Computed values

formula, system, method, remark, result
bare Ru(0001) slab, "reaction CoCp2 → Co(C5H5)* + C5H5* (CoCp2 = bis(cyclopentadienyl)cobalt), 1.01 nm² supercell", r2SCAN+rVV10, not checked against measurements, reaction energy (from the separated reactants to the adsorbed products) -4.29 eV
reaction W(N(CH3)2)* + H* → W* + HN(CH3)2* on W(110), -, optB88-vdW//rev-vdW-DF2, this method puts whole depositions too far uphill, reaction energy (each species adsorbed separately) 0.58 eV
"F-terminated Si(100)-(2×1), one F per dimer atom", "etch step (*Si)SiF3 + F(g) → *Si• + SiF4(g) (F• breaking the last Si-Si back bond; once the site has reacted with 2 F2), 1.18 nm² surface cell", HSE06-D3(BJ)//r2SCAN+rVV10 with a ωB97M-V cluster correction, not checked against measurements, reaction energy (from the separated reactants to the separated products) -4.34 eV
surface reaction HCl* → Cl* + H* on the Si-terminated MnP-type RhSi(011) surface (axes b < a < c), -, r2SCAN+rVV10//rev-vdW-DF2, not checked against measurements, reaction energy (each species adsorbed separately) -1.46 eV
the reaction CCOH* → CCO* + H* on Rh(211), -, RPBE//rev-vdW-DF2, not checked against measurements, reaction energy (each species adsorbed separately) -0.16 eV
surface dissociation step C2H5* + * → CH3CH* + H* on Al/Ni-terminated NiAl(110), -, r2SCAN+rVV10//rev-vdW-DF2, not checked against measurements, reaction energy (each species adsorbed separately) 0.12 eV
amorphous SiO2 with 4.1 OH per 100 Å² of surface, "reaction O-H* + Mo(NtBu)2(NMe2)2 → O-Mo(NtBu)2(NMe2)* + HNMe2 (Mo(NtBu)2(NMe2)2 = bis(tert-butylimido)bis(dimethylamido)molybdenum) at a full inhibitor layer of acetic acid (bound by AcOH + OH* → C2H3O2* + H2O; 3.4 per nm²), less one molecule per cell,, 1.45 nm² supercell", HSE06-D3(BJ)//r2SCAN+rVV10, not checked against measurements; one patch of a glass that a learned potential made; the slab has a lower form, reaction energy (from the separated reactants to the adsorbed products) -1.43 eV
"hydroxylated (-111) surface of monoclinic ZrO2, with 4.5 bridging OH groups per nm²", "reaction O-H* + Hf(NMe2)4 → O-Hf(NMe2)3* + HNMe2 (Hf(NMe2)4 = tetrakis(dimethylamido)hafnium), 1.33 nm² supercell", ωB97M-V//r2SCAN+rVV10, not checked against measurements; the gaseous product is hardly bound there, reaction energy (from the separated reactants to the adsorbed products) -3.48 eV
the reaction Mo(N(CH3)2)4* + O* → Mo(CH3NCH2)(N(CH3)2)3* + OH* on Mo(321), -, r2SCAN+rVV10//rev-vdW-DF2, this method puts whole depositions too far uphill, reaction energy (each species adsorbed separately) -0.05 eV
H-terminated Si0.5Ge0.5(100)-(2×1) surface with one H per dimer atom, "etch step (*Si)2(*SiH)GeH + F2(g) → (*Si)(*SiH)GeHF + *SiF (F2 breaking the Ge-Si back bond), initial Ge site coordination: 1 H at 1.54 Å + 3 Si at 2.40/2.41/2.44 Å, A_cell = 1.22 nm²", RPBE//r2SCAN+rVV10, not checked against measurements; one random arrangement of the alloy, reaction energy (from the separated reactants to the product) -5.36 eV
reaction SiN(CH3)2* + H* → HN(CH3)2* + Si* on Si-terminated C54-TiSi2(111), -, rev-vdW-DF2, not checked against measurements; the surface itself rearranges, reaction energy (each species adsorbed separately) 0.07 eV
amorphous Si3N4 with 4.3 NH2 and 4.3 NH per 100 Å² of surface, "reaction Mo(CO)6 → MoC6O6(NH2)* (in which the surface's Si-N bond parts, with what it took from the surface in brackets), 1.16 nm² supercell", rev-vdW-DF2//r2SCAN+rVV10, not checked against measurements; its edge-sharing tetrahedra may be unusually reactive; one patch of a glass that a learned potential made; the slab has a lower form, "reaction energy (from the separated reactants to the adsorbed products, with the surface annealed) -0.46 eV"